compound, symmetry, theory, remark, top optical phonon [cm⁻¹]
BaCaZnP2, Cmc21, PBEsol, without LO-TO splitting, 289
Mn2FePdNi2, P4mm, SevenNet-0 (machine-learned potential), doubtful: it relaxed to a cell whose proportions differ from the given one's by over 8%; without LO-TO splitting, 297
LiLuNiGe, F-43m, PET-OMat-S (machine-learned potential), without LO-TO splitting, 387
PtCuAl3, P3m1, EAM (force field), doubtful: it relaxed to a cell whose proportions differ from the given one's by over 8%; without LO-TO splitting, 332
ScPd4Au, Cmmm, PET-OMAD-S (machine-learned potential), without LO-TO splitting, 214
LaYPd2In4, Amm2, MACE-MPA-0 (machine-learned potential), without LO-TO splitting, 148
TaWCN, P-6m2, PET-OMAD-S (machine-learned potential), without LO-TO splitting, 731
CsFeGaF6, P312, PET-OMat-S (machine-learned potential), without LO-TO splitting, 476
Pt3Ni2Al, Cmmm, PET-OMat-S (machine-learned potential), without LO-TO splitting, 317
ScCuIn, P-62m, PBEsol, without LO-TO splitting, 221
LiTiFePt, F-43m, PBEsol, without LO-TO splitting, 483
ScHf2Zr3N6, C2/m, PBEsol, without LO-TO splitting, 539
Fe5Co4, I4/mmm, PBEsol, without LO-TO splitting, 308
Ag4CuIn, P3m1, MACE-MPA-0 (machine-learned potential), without LO-TO splitting, 178
Fe2Pt4Ni3, C2/m, EAM (force field), without LO-TO splitting, 248
YPdAs, Pnma, PBEsol, without LO-TO splitting, 225
PtAuCuIn, I-4m2, PET-OMat-S (machine-learned potential), without LO-TO splitting, 167
Ta5Rh4Pt, P4/mmm, PBEsol, without LO-TO splitting, 201
HfNbMn2, Fm-3m, PBEsol, without LO-TO splitting, 235
Ti2VSn, P4/mmm, PET-OMat-S (machine-learned potential), without LO-TO splitting, 262
LiLuTe2, R-3m, PBEsol, without LO-TO splitting, 220
AuSn2Bi, R-3m, PBEsol, without LO-TO splitting, 118
NiAuSn6, C2/m, PBEsol, without LO-TO splitting, 250
TaNb2Mo2Si10, Fmmm, MACE-MPA-0 (machine-learned potential), without LO-TO splitting, 391